TeSe [P212121, no. 19], (010) slab, t_film = 9.9 Å
functional: HSE06
remark: doubtful
work function: 5.06 eV